Calculated properties

gaseous CH3NHCHCH2, 10 Pa in N2 carrier gas at 100 Pa
functional: unimolecular rate theory on r²SCAN-D4//PBE0-D3(BJ)
remark: the same calculation in ωB97M-V missed its lab check on main-group rates; faster routes may be missing
common logarithm of the upper bound to the total one-step unimolecular thermal decomposition rate in s⁻¹ at 100 °C: -18.9
common logarithm of the upper bound to the total one-step unimolecular thermal decomposition rate in s⁻¹ at 200 °C: -11.1
common logarithm of the upper bound to the total one-step unimolecular thermal decomposition rate in s⁻¹ at 300 °C: -6.2
common logarithm of the upper bound to the total one-step unimolecular thermal decomposition rate in s⁻¹ at 400 °C: -2.8
lower bound on the temperature at which the total one-step unimolecular decomposition rate reaches 0.01 s⁻¹: 435 °C

β-phase Si3N4(0001) functionalized with 6.0 OH nm⁻² and 6.0 NH nm⁻², recoil ejection of H from the surface, hydrogen at a depth of 0.07 Å from the slab's highest atom, attached through 1 H–O bond, recoiling perpendicularly outward, 0 K, 1.50 nm² cell
functional: HSE06 on r²SCAN geometries
remark: not checked against measurements
frozen-geometry removal energy E_rem of neutral H: 5.28 eV

a free-standing (101) film of 8 cation layers cut from polar orthorhombic (Pca21) ZrO2, polar axis c, with 3 HF taken up on each face per 37 Å² cell
functional: r²SCAN+rVV10
remark: not checked against measurements; it may have no barrier to the lower form; only metastable
average cation–OH bond length for 3-fold coordinated OH on the positive polar surface: 2.32 Å
mean Bader charge on OH bonded to 3 cations at the positive polar face: -0.69 e
average cation–H2O bond length for 1-fold coordinated H2O on the positive polar surface: 2.29 Å
mean net charge from Bader analysis of H2O with 1 cation neighbour on the polarisation's positive face: 0.04 e

AlZr (space group No. 63), zirconium self-interstitial
functional: PBEsol
remark: the same calculation in r2SCAN missed its lab check on diffusion in compounds; its lowest form is Zr on Al's site plus Al interstitial
Em (∥ a): 1.05 eV
total activation enthalpy of diffusion along [100], ΔHf + ΔHm, at stoichiometry and 300 °C: 4.38 eV
migration energy along a, referenced to the lowest-energy metastable state on the migration path: 0.95 eV
activation energy for migration along [010]: 1.09 eV
activation energy Q for diffusion ∥ b, defect formation energy plus migration barrier, stoichiometric compound at 300 °C: 4.42 eV
migration energy along b, referenced to the lowest-energy metastable state on the migration path: 0.99 eV

hydroxylated wurtzite ZnO(0001) with 5.6 bridging OH/nm², reaction O-H* + In(NMe2)3 → O-In(NMe2)2* + HNMe2 (first ligand exchange), 1.08 nm² surface cell
functional: RPBE//r²SCAN+rVV10
remark: not checked against measurements; the polar slab has an unscreened field
adsorption energy of the reactant before it reacts (negative values mean binding): -0.39 eV
ΔE_rxn from the separated reactants to the separated products: -1.28 eV
energy change from separated reactants to products still adsorbed on the surface: -1.12 eV
desorption energy of the volatile product: -0.15 eV

diamond cubic Si, iron interstitial defect, S = 1 center with charge 0, pseudo-Td symmetry
functional: HSE06
net unpaired spin on all iron atoms combined: 2.32 electrons
net unpaired spin on all silicon atoms combined: -0.31 electrons

pristine (110) facet of Mo, ordered monolayer of the phosphonic acid C8H19O3P (R-PO(OH)2 → RPO3H* + ½ H2, R = octyl)
functional: r²SCAN+rVV10 on rev-vdW-DF2 geometries
remark: not checked against measurements; a small difference, which magnifies errors
incremental reaction energy per added molecule (3.58 → 4.09 nm⁻², negative if exothermic): -4.4 eV
incremental reaction energy per added molecule (4.09 → 4.77 nm⁻², negative if exothermic): -4.4 eV

h-BN, substitutional oxygen impurity at the nitrogen site
functional: DD-RSH-CAM
remark: this method missed its lab check
most positive thermodynamically stable charge state: 1 e
lowest value of q among the stable charge states: -1 e